Computed values

H-saturated Si(100)-2×1 (two H per dimer, one on each Si), band of the rock of CH3 bonded to C (mixed with the C-C stretch of CH2 bonded to C and Si; C-C stretch of CH3 bonded to C; the higher in wavenumber of 2 such; one mode per cell) at the reacting site after the step Si-H* + Si(nPr)(OMe)3 → Si-Si(nPr)(OMe)2* + MeOH, 1.2 nm² per periodic cell | r²SCAN+rVV10 (remark: not checked against measurements; this method's intensities are noisy on Si and Ge, and weak ones by twofold or more; the product may have lower forms) | surface-normal component of the infrared intensity per cell: 1.0 km/mol